DFT results

crystal; case; theory; shortest Ru-Cu distance from the solute [Å]; Bader charge of the Ru solute [e]; Voronoi volume of the Ru solute [Å³]
Ru in the symmetric tilt Σ3(112)/[1-10] GB of fcc Cu; most favorable segregation site, 1 solute per 0.63 nm²; r2SCAN; 2.49; -0.21; 12.4